Compound & Symmetry & Case & experiment & Method & Remark & Result \\
\hline
(010)-oriented monoclinic ordered GaP0.8As0.2 surface & Cm & 3.9 Å thick film & bulk GaP0.8As0.2 (alloy, F-43m): band gap = 2.06 eV (polycrystal, indirect, photovoltaic and luminescence) & PBE0@PBE & - & computed band gap 3.25 eV \\
GeBiInTe4 & - & Pb_{Bi} in a sheet, biaxial ε_∥ = +1%, doping level 1 in 4 & - & PBE0 & doubtful: the run may have ended in a false, metastable or unconverged electronic or spin state & computed widest gap near the Fermi level 0.719 eV; computed gap between filled and empty levels 0.000 eV; net spin moment of the cell 1 μB; largest spin moment on one atom 0.065 μB \\
(100)-oriented Cu3Ti-type SnCu3 surface & - & 6.4 Å thick film & - & MACE-MPA-0 (machine-learned potential) & - & surface energy 0.79 J/m2 \\
SnSiO4 & C2 & - & - & rSCAN & - & hole mass (harmonic mean over directions) 1.943 m_e \\
(10-11)-oriented rhombohedral Cu3Ni2 surface & R-3m & 8.6 Å thick film & - & r2SCAN & - & work function 4.69 eV \\
triclinic ordered Ge0.7Si0.3 & P1 & neutral V_{Ge} (site 2 of 7), 30-atom host supercell & - & PBE0 & doubtful: the moment doesn't fit the electron count, so bands are partly filled on this k-mesh & computed gap between filled and empty levels 0.000 eV; net spin moment of the cell 1 μB; largest spin moment on one atom 0.134 μB \\
(11-20)-oriented trigonal SnSi2Ge3 surface & P3m1 & H-capped slab of thickness 4.1 Å & - & PBEsol & - & computed smallest direct gap 2.005 eV \\
(100)-oriented tetragonal AlPO4 surface & I-4 & 5.1 Å thick film & - & PBE & - & ionization potential 8.38 eV \\
Td-WTe2 & - & atomically thin sheet, 2-layer stack & - & PBE+D3(BJ) & - & cleavage energy 0.59 J/m2 \\
(001)-oriented orthorhombic Cu2NiCo2 surface & Immm & 12.4 Å thick film & - & PBEsol & - & density of states within about 0.2 eV of the Fermi level 1.246 states/eV per atom; spin polarisation near the Fermi level -66.84 %; largest spin moment on one atom 1.854 μB \\
Li4MgZnSiGeO8 & Pm & - & - & PBEsol & - & mean distance from Mg to its 4 nearest neighbours 1.963 Å; mean distance from Zn to its 4 nearest neighbours 1.984 Å \\
monoclinic ordered W0.5Mo0.5Se2 & C2/m & - & - & r2SCAN+D3(BJ) & - & hole mass (harmonic mean over directions) 0.880 m_e \\
(001)-oriented tetragonal NiW2 surface & I4/mmm & 8.3 Å thick film & - & PBE & - & computed band gap 0.00 eV \\
rhombohedral InTe & R3m & atomically thin sheet, 3-layer stack & - & HSE06@PBE & doubtful & ionization potential 5.09 eV \\
YAl4 & Imma & - & - & PBEsol+U & - & density of states within about 0.4 eV of the Fermi level 0.303 states/eV per atom \\
hexagonal PdBaLiH3 & P63/mmc & - & - & PBEsol & - & bulk modulus 44 GPa \\
monoclinic ordered In0.4Ga0.6P0.4As0.6 & Cm & - & - & PBE+D3(BJ) & doubtful: the gap is so narrow that the bands may be inverted & electron effective mass 0.03 m_e \\
Sc4InN5 & I4/mmm & (110) surface, 9.1 Å film & - & PBE & - & ionization potential 3.84 eV \\
trigonal Au3RbSe2 & P-3m1 & Sb_{Se}, with 8.33% antimony & - & PBEsol & doubtful & lattice constant c 5.460 Å \\
monoclinic ordered Sn0.5Ge0.5S0.5Se1.5 & Cm & atomically thin sheet, 2-layer stack & - & r2SCAN+D3(BJ) & doubtful & electron affinity 5.71 eV \\
tetragonal Al4CuRu & I422 & - & - & PET-OMAD-S (machine-learned potential) & - & volume 15.1 Å³/atom \\
rhombohedral GaInNAs & R3m & - & - & PBE & doubtful & mean Fermi velocity 3.695 10⁵ m/s \\
(11-20)-oriented trigonal Bi2Mg2Sr surface & P-3m1 & 9.6 Å thick film & - & PBEsol & - & surface energy 0.58 J/m2 \\
Hg2ZnTe3 & Imm2 & (010) surface, 13.8 Å film & - & r2SCAN & - & ionization potential 5.17 eV \\
(010)-oriented orthorhombic AgLi2Cl3 surface & Immm & 7.9 Å thick film & - & PBE & - & electron affinity 2.54 eV \\
rhombohedral ordered InTe0.5Se0.5 & R3m & atomically thin sheet, 2-layer stack & - & PBE+D3(BJ) & doubtful & ionization potential 5.06 eV \\
tetragonal SnZrHf2O8 & I-42m & - & - & PBE & - & static dielectric constant 124.4 \\
trigonal ordered W0.5Mo0.5S0.5Se1.5 & P3m1 & N_{S}, substituted fraction x = 1/4 & - & PBE+D3(BJ) & - & substitution energy 1.90 eV \\
NaMnP & P4/nmm & (100) surface, 7.5 Å film & - & PBE & - & surface energy 0.95 J/m2 \\
tetragonal ordered CuGaSe1.5S0.5 & I4/mmm & - & - & r2SCAN & - & density of states within about 0.4 eV of the Fermi level 0.381 states/eV per atom \\
(100)-oriented tetragonal ZnPbPF surface & P4/nmm & 4.0 Å thick film & - & HSE06@PBE & - & electron affinity 2.72 eV \\
cubic ordered Si0.375Ge0.625 & P-43m & - & - & PBEsol & - & bulk modulus 78 GPa \\